Simulation summary

[DFT (PBEsol)] polar orthorhombic Hf0.5Zr0.5O2 (space group Pca2_1) with 6.25% of the cations replaced by Mg and 12.5% by Nb, stress-free, one quasi-random Hf13Zr13Nb4Mg2O64 cell, single domain, axis 1 the long one and 3 along the polarization as counted from fluorite (remark: not checked against measurements): stiffness tensor element c11 = 338 GPa, stiffness tensor element c22 = 365 GPa, stiffness tensor element c33 = 361 GPa, stiffness tensor element c23 = 120 GPa, stiffness tensor element c13 = 97 GPa, stiffness tensor element c12 = 131 GPa
[DFT-LDA] Ca and Nb co-doped wurtzite GaN (8.33% and 4.17% of cation sites, respectively), stress-free, one quasi-random Ga42Ca4Nb2N48 cell, single domain (remark: not checked against measurements): stiffness tensor element c11 = 309 GPa, stiffness tensor element c12 = 133 GPa, stiffness tensor element c13 = 113 GPa, stiffness tensor element c33 = 314 GPa, stiffness tensor element c44 = 80 GPa
[r2SCAN meta-GGA] polar Pca2₁ phase of HfO2 doped with C on 1.56% of anion sites and compensated by vacancies on 1.56% of O sites, stress-free, Hf32CO62 cell, single domain, axis 1 the long one and 3 along the polarization as counted from fluorite (remark: not checked against measurements): stiffness tensor element c11 = 370 GPa, stiffness tensor element c22 = 424 GPa, stiffness tensor element c33 = 423 GPa, stiffness tensor element c23 = 138 GPa, stiffness tensor element c13 = 112 GPa, stiffness tensor element c12 = 144 GPa
[r2SCAN meta-GGA] HfO2:(Al,H) in the polar Pca2₁ phase, 6.25% cation-site Al and 3.12% anion-site H, stress-free, one quasi-random Hf30Al2O62H2 cell, single domain, axis 1 the long one and 3 along the polarization as counted from fluorite (remark: not checked against measurements): stiffness tensor element c11 = 351 GPa, stiffness tensor element c22 = 396 GPa, stiffness tensor element c33 = 386 GPa, stiffness tensor element c23 = 129 GPa, stiffness tensor element c13 = 102 GPa, stiffness tensor element c12 = 135 GPa
[HSE06 hybrid DFT] polar orthorhombic HfO2 (space group Pca2_1) with 12.5% of the cations replaced by Y and 6.25% by W, stress-free, one quasi-random Hf26Y4W2O64 cell, single domain, axis 1 the long one and 3 along the polarization as counted from fluorite (remark: not checked against measurements): stiffness tensor element c11 = 290 GPa, stiffness tensor element c22 = 372 GPa, stiffness tensor element c33 = 375 GPa, stiffness tensor element c23 = 120 GPa, stiffness tensor element c13 = 80 GPa, stiffness tensor element c12 = 110 GPa
[HSE06 hybrid DFT] Y-doped polar orthorhombic HfO2 (Pca2₁) with Y on 12.5% of cation sites, compensating vacancies on 3.12% of O sites, and the dopants filling adjacent cation planes normal to b in turn, stress-free, Hf28Y4O62 cell, single domain, axis 1 the long one and 3 along the polarization as counted from fluorite (remark: not checked against measurements): stiffness tensor element c11 = 343 GPa, stiffness tensor element c22 = 391 GPa, stiffness tensor element c33 = 391 GPa, stiffness tensor element c23 = 124 GPa, stiffness tensor element c13 = 99 GPa, stiffness tensor element c12 = 129 GPa
[r2SCAN meta-GGA] Eu-substituted polar orthorhombic ZrO2 with Eu on 12.5% of cation sites and 3.12% of the O sites vacant to compensate it, stress-free, one quasi-random Zr28Eu4O62 cell, single domain, axis 1 the long one and 3 along the polarization as counted from fluorite (remark: not checked against measurements; a more distorted form of the stress-free polar phase is lower): stiffness tensor element c11 = 317 GPa, stiffness tensor element c22 = 355 GPa, stiffness tensor element c33 = 370 GPa, stiffness tensor element c23 = 132 GPa, stiffness tensor element c13 = 111 GPa, stiffness tensor element c12 = 132 GPa
[HSE06 hybrid DFT] wurtzite ZnO containing 25 at.% cobalt relative to total cations, stress-free, one quasi-random Zn36Co12O48 cell, single domain (remark: not checked against measurements; an electronic state is unsure): stiffness tensor element c11 = 211 GPa, stiffness tensor element c12 = 123 GPa, stiffness tensor element c13 = 106 GPa, stiffness tensor element c33 = 214 GPa, stiffness tensor element c44 = 40 GPa
[DFT-LDA] polar orthorhombic HfO2 (space group Pca2_1) with 3.12% of the cations replaced by Sr and 3.12% by W, stress-free, one quasi-random Hf30SrWO64 cell, single domain, axis 1 the long one and 3 along the polarization as counted from fluorite (remark: not checked against measurements): stiffness tensor element c11 = 399 GPa, stiffness tensor element c22 = 402 GPa, stiffness tensor element c33 = 379 GPa, stiffness tensor element c23 = 137 GPa, stiffness tensor element c13 = 126 GPa, stiffness tensor element c12 = 162 GPa
[r2SCAN meta-GGA] wurtzite Al0.67Sc0.33N with As on 8.33% of the anion sites, stress-free, one quasi-random Al32Sc16N44As4 cell, single domain (remark: not checked against measurements): stiffness tensor element c11 = 284 GPa, stiffness tensor element c12 = 136 GPa, stiffness tensor element c13 = 108 GPa, stiffness tensor element c33 = 250 GPa, stiffness tensor element c44 = 86 GPa
[HSE06 hybrid DFT] polar orthorhombic (Pca21) ZrO2 with V on 6.25% of the cation sites and N on 3.12% of the anion sites, stress-free, one quasi-random Zr30V2O62N2 cell, single domain, axis 1 the long one and 3 along the polarization as counted from fluorite (remark: not checked against measurements): stiffness tensor element c11 = 282 GPa, stiffness tensor element c22 = 382 GPa, stiffness tensor element c33 = 381 GPa, stiffness tensor element c23 = 127 GPa, stiffness tensor element c13 = 81 GPa, stiffness tensor element c12 = 110 GPa
[r2SCAN meta-GGA] In and La co-doped wurtzite AlN (16.7% and 16.7% of cation sites, respectively), stress-free, one quasi-random Al32In8La8N48 cell, single domain (remark: not checked against measurements): stiffness tensor element c11 = 256 GPa, stiffness tensor element c12 = 120 GPa, stiffness tensor element c13 = 97 GPa, stiffness tensor element c33 = 281 GPa, stiffness tensor element c44 = 71 GPa
[r2SCAN+rVV10] Pca2₁ HfO2 with 6.25% Sn on the cation sites, (001) film at 0% biaxial strain, one quasi-random Hf30Sn2O64 cell, single domain, axis 1 the long one and 3 along the polarization as counted from fluorite (remark: not checked against measurements): stiffness tensor element c11 = 380 GPa, stiffness tensor element c22 = 413 GPa, stiffness tensor element c33 = 401 GPa, stiffness tensor element c23 = 130 GPa, stiffness tensor element c13 = 104 GPa, stiffness tensor element c12 = 147 GPa
[r2SCAN meta-GGA] Zn-substituted polar orthorhombic ZrO2 with Zn on 3.12% of cation sites and 1.56% of the O sites vacant to compensate it, (001) film at +2% biaxial strain, one quasi-random Zr31ZnO63 cell, single domain, axis 1 the long one and 3 along the polarization as counted from fluorite (remark: not checked against measurements): stiffness tensor element c11 = 206 GPa, stiffness tensor element c22 = 343 GPa, stiffness tensor element c33 = 344 GPa, stiffness tensor element c23 = 107 GPa, stiffness tensor element c13 = 61 GPa, stiffness tensor element c12 = 56 GPa
[r2SCAN meta-GGA] polar orthorhombic ZrO2 (space group Pca2_1) with 12.5% of the cations replaced by La and 6.25% by Mo, stress-free, one quasi-random Zr26La4Mo2O64 cell, single domain, axis 1 the long one and 3 along the polarization as counted from fluorite (remark: not checked against measurements): stiffness tensor element c11 = 190 GPa, stiffness tensor element c22 = 299 GPa, stiffness tensor element c33 = 309 GPa, stiffness tensor element c23 = 104 GPa, stiffness tensor element c13 = 56 GPa, stiffness tensor element c12 = 73 GPa
[HSE06 hybrid DFT] wurtzite ZnO with Mn on 25% of the cation sites, stress-free, one quasi-random Zn36Mn12O48 cell, single domain (remark: not checked against measurements; an electronic state is unsure): stiffness tensor element c11 = 197 GPa, stiffness tensor element c12 = 118 GPa, stiffness tensor element c13 = 105 GPa, stiffness tensor element c33 = 197 GPa, stiffness tensor element c44 = 38 GPa
[DFT-LDA] polar orthorhombic (Pca21) HfO2 with Mg on 3.12% of the cation sites, compensating vacancies on 1.56% of the O sites and uncompensated vacancies on 3.12% of the O sites, stress-free, one quasi-random Hf31MgO61 cell, single domain, axis 1 the long one and 3 along the polarization as counted from fluorite (remark: not checked against measurements): stiffness tensor element c11 = 395 GPa, stiffness tensor element c22 = 386 GPa, stiffness tensor element c33 = 375 GPa, stiffness tensor element c23 = 134 GPa, stiffness tensor element c13 = 130 GPa, stiffness tensor element c12 = 162 GPa
[r2SCAN+rVV10] polar orthorhombic HfO2 (space group Pca2_1) with 3.12% of the cations replaced by La and 3.12% by P, stress-free, one quasi-random Hf30LaPO64 cell, single domain, axis 1 the long one and 3 along the polarization as counted from fluorite (remark: not checked against measurements): stiffness tensor element c11 = 351 GPa, stiffness tensor element c22 = 371 GPa, stiffness tensor element c33 = 370 GPa, stiffness tensor element c23 = 137 GPa, stiffness tensor element c13 = 116 GPa, stiffness tensor element c12 = 137 GPa
[r2SCAN meta-GGA] polar orthorhombic Hf0.5Zr0.5O2 (space group Pca2_1) with 6.25% of the cations replaced by Sr and 12.5% by Ta, stress-free, one quasi-random Hf13Zr13Ta4Sr2O64 cell, single domain, axis 1 the long one and 3 along the polarization as counted from fluorite (remark: not checked against measurements): stiffness tensor element c11 = 293 GPa, stiffness tensor element c22 = 369 GPa, stiffness tensor element c33 = 380 GPa, stiffness tensor element c23 = 128 GPa, stiffness tensor element c13 = 92 GPa, stiffness tensor element c12 = 116 GPa
[HSE06 hybrid DFT] Pca2_1 Hf0.5Zr0.5O2:(Gd,Si) with 12.5% Gd and 6.25% Si on the cation sublattice and 3.12% charge-compensating V_O on the O sublattice, stress-free, one quasi-random Hf13Zr13Gd4Si2O62 cell, single domain, axis 1 the long one and 3 along the polarization as counted from fluorite (remark: not checked against measurements; the polar phase is strongly distorted; a more distorted form of the stress-free polar phase is lower): stiffness tensor element c11 = 266 GPa, stiffness tensor element c22 = 351 GPa, stiffness tensor element c33 = 331 GPa, stiffness tensor element c23 = 104 GPa, stiffness tensor element c13 = 71 GPa, stiffness tensor element c12 = 100 GPa
[r2SCAN+rVV10] Pca2_1 Hf0.5Zr0.5O2:(Gd,Ge) with 6.25% Gd and 3.12% Ge on the cation sublattice and 1.56% charge-compensating V_O on the O sublattice, stress-free, one quasi-random Zr15Hf14Gd2GeO63 cell, single domain, axis 1 the long one and 3 along the polarization as counted from fluorite (remark: not checked against measurements): stiffness tensor element c11 = 330 GPa, stiffness tensor element c22 = 386 GPa, stiffness tensor element c33 = 385 GPa, stiffness tensor element c23 = 129 GPa, stiffness tensor element c13 = 109 GPa, stiffness tensor element c12 = 136 GPa
[r2SCAN meta-GGA] polar orthorhombic (Pca21) Hf0.75Zr0.25O2 with Al on 6.25% of the cation sites and compensating vacancies on 1.56% of the O sites, stress-free, one quasi-random Hf23Zr7Al2O63 cell, single domain, axis 1 the long one and 3 along the polarization as counted from fluorite (remark: not checked against measurements): stiffness tensor element c11 = 315 GPa, stiffness tensor element c22 = 392 GPa, stiffness tensor element c33 = 401 GPa, stiffness tensor element c23 = 132 GPa, stiffness tensor element c13 = 93 GPa, stiffness tensor element c12 = 123 GPa
[r2SCAN meta-GGA] wurtzite GaN with Ca on 16.7% of the cation sites and Zr on 16.7% of the cation sites, (0001) film at 0% biaxial strain, one quasi-random Ga32Ca8Zr8N48 cell, single domain (remark: not checked against measurements): stiffness tensor element c11 = 240 GPa, stiffness tensor element c12 = 121 GPa, stiffness tensor element c13 = 108 GPa, stiffness tensor element c33 = 215 GPa, stiffness tensor element c44 = 65 GPa
[DFT-LDA] polar o-phase ZrO2 (Pca2_1) doped with Mg on 3.12% of cation sites, with 1.56% of the O sites vacant for charge compensation and a further 1.56% vacant uncompensated, stress-free, one quasi-random Zr31MgO62 cell, single domain, axis 1 the long one and 3 along the polarization as counted from fluorite (remark: not checked against measurements): stiffness tensor element c11 = 376 GPa, stiffness tensor element c22 = 373 GPa, stiffness tensor element c33 = 362 GPa, stiffness tensor element c23 = 130 GPa, stiffness tensor element c13 = 127 GPa, stiffness tensor element c12 = 158 GPa